We ran PBEsol+DMFT on W2Ti2CN(1 0 0) (I-4m2) (4.2 Å thick film) and found that its largest lasting moment of a d shell in the paramagnet is 0.140 μB, its largest instantaneous moment of a d shell is 1.543 μB and its mass enhancement of the quasiparticles is 1.112.